First-principles data

| compound | space group | system | theory | remark | result |
|---|---|---|---|---|---|
| m-hafnium(IV) oxide | - | Li interstitial defect neighboring In on the Hf site, charge +1, spin 1/2, about C1 symmetry, nucleus: O with 2 Hf at 2.07 to 2.11 Å, 1 In at 2.28 Å and 1 O at 2.33 Å, 2.33 Å from the atom with the most spin | hybrid DFT (HSE06) | - | a_iso(¹⁷O) -51.5 MHz; anisotropic ¹⁷O hyperfine coupling constant b (A∥ = a + 2b) -70.4 MHz; ¹⁷O nuclear quadrupole coupling e²Qq/h -8.53 MHz; quadrupole asymmetry parameter 0.37; local spin population from Voronoi analysis 0.436 electrons; site-projected net spin of s character (PAW sphere) 0.009 electrons |
| corundum (aluminum(III) oxide) | - | Ta interstitial defect, charge 0, spin 1/2, about C1 symmetry, nucleus: O with 3 Al at 1.81 to 1.93 Å and 1 Ta at 2.18 Å, 2.18 Å from the atom with the most spin | hybrid DFT (HSE06) | - | a_iso(¹⁷O) -0.57 MHz; anisotropic ¹⁷O hyperfine coupling constant b (A∥ = a + 2b) -5.12 MHz; local spin population from Voronoi analysis 0.050 electrons; atomic p spin population ρ_p (PAW sphere) 0.014 electrons |
| hafnium zirconate | Pc | H interstitial defect neighboring W on the Hf site, polar orthorhombic phase, Hf and Zr in alternate (001) planes, charge -1, spin 1, about C1 symmetry, nucleus: O with 1 W at 2.10 Å, 1 Hf at 2.14 Å and 1 Zr at 2.14 Å, 2.1 Å from the atom with the most spin | hybrid DFT (HSE06) | - | a_iso(¹⁷O) -0.19 MHz; anisotropic ¹⁷O hyperfine coupling constant b (A∥ = a + 2b) -2.92 MHz; ¹⁷O nuclear quadrupole coupling e²Qq/h -2.46 MHz; quadrupole asymmetry parameter 0.86; local spin population from Voronoi analysis 0.065 electrons; atomic p spin population ρ_p (PAW sphere) 0.018 electrons |
| monoclinic zirconium(IV) oxide | P2₁/c | H interstitial defect neighboring Nb on the Zr site, charge -1, spin 1/2, about C1 symmetry, nucleus: O with 3 Zr at 2.13 to 2.23 Å and 1 Nb at 2.24 Å, 2.24 Å from the atom with the most spin | r2SCAN on HSE06 geometries | in a test radical the isotropic part was over 25% off the all-electron value | a_iso(¹⁷O) -2.16 MHz; anisotropic ¹⁷O hyperfine coupling constant b (A∥ = a + 2b) -3.01 MHz |
| magnesium monoxide | - | Mg monovacancy neighboring Ti on the Mg site, charge -1, spin 1/2, about Cs symmetry, nucleus: O with 1 Ti at 2.00 Å and 4 Mg at 2.00 to 2.11 Å, 2.0 Å from the atom with the most spin | DD-PBE0 on HSE06 geometries | - | a_iso(¹⁷O) 1.93 MHz; anisotropic ¹⁷O hyperfine coupling constant b (A∥ = a + 2b) -3.80 MHz; ¹⁷O nuclear quadrupole coupling e²Qq/h 1.28 MHz; local spin population from Voronoi analysis 0.021 electrons |
| hexagonal lanthanum sesquioxide | - | Y on the La site, charge +1, spin 1/2, about C1 symmetry, nucleus: O with 1 Y at 2.26 Å and 3 La at 2.38 to 2.52 Å, 2.96 Å from the atom with the most spin | DD-PBE0 on HSE06 geometries | - | a_iso(¹⁷O) -6.77 MHz; anisotropic ¹⁷O hyperfine coupling constant b (A∥ = a + 2b) -9.91 MHz; ¹⁷O nuclear quadrupole coupling e²Qq/h -1.57 MHz; local spin population from Voronoi analysis 0.057 electrons |
| monoclinic gallium sesquioxide | - | O monovacancy neighboring S on the O site, charge +1, spin 1/2, on the O site with 3 Ga at a mean 1.91 Å and the O site with 3 Ga at a mean 1.91 Å, about C1 symmetry, nucleus: O with 3 Ga at 1.84 to 1.95 Å, 1.86 Å from the atom with the most spin | hybrid DFT (HSE06) | this charge is never the stable one | a_iso(¹⁷O) -57.1 MHz; anisotropic ¹⁷O hyperfine coupling constant b (A∥ = a + 2b) -10.9 MHz; ¹⁷O nuclear quadrupole coupling e²Qq/h 6.71 MHz; quadrupole asymmetry parameter 0.15; local spin population from Voronoi analysis 0.068 electrons; site-projected net spin of s character (PAW sphere) 0.007 electrons |